{"formula": "first transition state in the aqueous cleavage of the Si-O bond of Si(NHSiH3)2(OH)-OSiH3 (a cluster model of silicon oxynitride) by HF with H3O⁺", "case": "3 further explicit waters, etchant at 1 mol/L, its parts already together, associative path; at this point: Si-F forms and H transfer", "xc": "B3LYP-D4/C-PCM", "Si-O distance (bond to the leaving group) [Å]": 1.618, "magnitude of the imaginary frequency [cm-1]": 60, "Si-F distance (forming bond) [Å]": 2.592, "angle between the forming bond and the bond to the leaving group [degrees]": 77}
{"formula": "the third transition state in the aqueous cleavage of the Si-O bond of Si(OSiH3)(OH)2-OSiH3 (a cluster model of SiO2) by water (helped by H2PO4⁻)", "case": "3 further explicit waters, etchant at 1 mol/L, associative path; at this point: Si-O breaks and H transfer", "xc": "B3LYP-D4/C-PCM", "Si-O distance (bond to the leaving group) [Å]": 1.869, "magnitude of the imaginary frequency [cm-1]": 557}
{"formula": "gas-phase formation of CH3OSi(OCH3)(SiH3)OCH3 and SiH3OCH3 from Si(OCH3)4 and Si2H6 by silylation", "xc": "ωB97X-D3(BJ)", "Si-O distance (reacting bond in the first reactant) [Å]": 1.63, "Si-O Mayer bond order (reacting bond in the first reactant)": 1.21, "Hirshfeld charge on the Si in the first reactant [e]": 0.55, "Si-Si distance (reacting bond in the second reactant) [Å]": 2.33, "Si-Si Mayer bond order (reacting bond in the second reactant)": 0.95, "Hirshfeld charge on the Si at the reaction site in the second reactant [e]": 0.2}
{"formula": "the first transition state in the aqueous cleavage of the Si-O bond of Si(OSiH3)F2-OSiH3 (a cluster model of SiO2) by HF", "case": "no further explicit waters, etchant at 1 mol/L, associative path; at this point: Si-F forms and H transfer", "xc": "B3LYP-D4/C-PCM", "Si-O distance (bond to the leaving group) [Å]": 1.706, "magnitude of the imaginary frequency [cm-1]": 861, "Si-F distance (forming bond) [Å]": 2.059, "angle between the forming bond and the bond to the leaving group [degrees]": 70}
{"formula": "the gas-phase reaction Si(CH3)2(N(CH3)2)2 + HOSiH2OSiH2OH → Si(CH3)2(N(CH3)2)(OSiH2OSiH2OH) + HN(CH3)2", "case": "second reactant: a molecular model of a pair of neighbouring silanols; surface modeled: silica", "xc": "ωB97X-D3(BJ)", "Si-O distance (new bond in the first product) [Å]": 1.64, "Si-O Mayer bond order (new bond in the first product)": 1.11, "H-O distance (new bond in the first product) [Å]": 0.99, "H-O Mayer bond order (new bond in the first product)": 0.87, "Hirshfeld charge on the Si at the reaction site in the first product [e]": 0.48, "H-N distance (new bond in the second product) [Å]": 1.01}
{"formula": "third transition state in the aqueous cleavage of the Si-O bond of SiF3-OSiH3 (a cluster model of SiO2) by water (helped by H3PO4)", "case": "3 further explicit waters, etchant at 1 mol/L, associative path; at this point: H transfer", "xc": "B3LYP-D4/C-PCM", "Si-O distance (bond to the leaving group) [Å]": 1.824, "magnitude of the imaginary frequency [cm-1]": 562}
{"formula": "intermediate in the aqueous cleavage of the Si-O bond of Si(OH)3-OB(OH)3⁻ (a cluster model of borosilicate glass) by HF2⁻", "case": "3 further explicit waters, etchant at 1 mol/L, associative path; at this point: adduct", "xc": "B3LYP-D4/C-PCM", "remark": "continuum solvation is poor at so high a charge", "Si-O distance (bond to the leaving group) [Å]": 1.652, "Si-F distance (new bond) [Å]": 1.847, "angle between the new bond and the bond to the leaving group [degrees]": 87}